## HgSnS2 (space group P63mc)
LDA results
ΔHf: -0.31 eV per atom

## RbSbO2 (space group C2/c)
HSE06 results
ΔHf: -1.52 eV per atom

## ScPt2Al3 (space group P6/mmm)
r²SCAN results
ΔHf: -1.00 eV per atom

## Ru2Ni (space group I4/mmm)
PET-OMat-S (machine-learned potential) results
ΔHf: 0.14 eV per atom

## Mn2Hg2STe3 (space group R3m)
LDA results
remark: doubtful: it includes the strain energy of another functional's geometry
ΔHf: 0.07 eV per atom

## Hf2TiMnAl3 (space group P6mm)
r²SCAN results
remark: doubtful
ΔHf: -0.35 eV per atom

## TiRu2 (space group Cmcm)
AM05 results
remark: doubtful: it includes the strain energy of another functional's geometry
ΔHf: -0.19 eV per atom

## Mo2CSi (space group Pmm2)
PET-MAD-S 1.6 (machine-learned potential) results
ΔHf: -0.03 eV per atom

## SnCd5Se5Te (space group P3m1)
OFR2 results
remark: doubtful: it includes the strain energy of another functional's geometry
ΔHf: -0.51 eV per atom

## NbPtSi2 (space group P4/nmm)
PBEsol results
ΔHf: -0.59 eV per atom

## InGa3TeSeS2 (space group Cm)
rVV10 results
ΔHf: -0.53 eV per atom

## double perovskite Ba2YSbO6
HSE06 results
ΔHf: -2.76 eV per atom

## HfWGeSi3 (space group P4mm)
HSE06 results
ΔHf: -0.25 eV per atom

## NaCdBi (space group F-43m)
r2SCAN+D3(BJ) results
ΔHf: -0.30 eV per atom

## SrAgAl6 (space group P4/mmm)
r2SCAN-L results
ΔHf: -0.18 eV per atom

## Ba4PI5 (space group C2/m)
r2SCAN+D3(BJ)-ATM+SOC results
remark: doubtful: it includes the strain energy of another functional's geometry
ΔHf: -2.07 eV per atom

## Rb2AgInBr4 (space group P2/m)
PBEsol results
ΔHf: -1.15 eV per atom

## BaSr3AsBiO (space group I4mm)
SevenNet-l3i5 (machine-learned potential) results
ΔHf: -1.55 eV per atom

## In4BNP4 (space group R3m)
PET-OMAD-S (machine-learned potential) results
ΔHf: 0.09 eV per atom

## ScPtPdIn (space group F-43m)
SCAN results
ΔHf: -1.04 eV per atom

## AuCd2GaO4 (space group I-42m)
PBEsol results
ΔHf: -0.95 eV per atom

## RbCuC2 (space group P42/mmc)
AM05 results
ΔHf: 0.36 eV per atom

## Sr2CuO2F2 (space group I4/mmm)
WC results
ΔHf: -2.92 eV per atom

## CaHgF4 (space group P4/mmm), 1 + 1 superlattice
RPA@r2SCAN results
ΔHf: -2.84 eV per atom

## SrCaY2Au4Zn4 (space group C2/m)
r²SCAN results
ΔHf: -0.69 eV per atom

## CaCu4Sb2 (space group R-3m)
HSE06 results
ΔHf: -0.36 eV per atom

## Ni2AuPb (space group P4/mmm)
LDA results
ΔHf: 0.11 eV per atom

## Cd7S2Se2Te3 (space group R3m)
HSE06 results
ΔHf: -0.66 eV per atom

## Rb2K3AgO2Te (space group Pmm2)
SCAN+rVV10 results
ΔHf: -1.16 eV per atom

## Ge3S4Te2 (space group P3m1)
LDA results
ΔHf: -0.20 eV per atom

## Ga4BSb5 (space group Imm2)
PET-OMAD-S (machine-learned potential) results
ΔHf: 0.03 eV per atom

## Hf4VRu (space group P4/mmm)
HSE06 results
remark: not the ground state; doubtful: it includes the strain energy of another functional's geometry
ΔHf: -0.35 eV per atom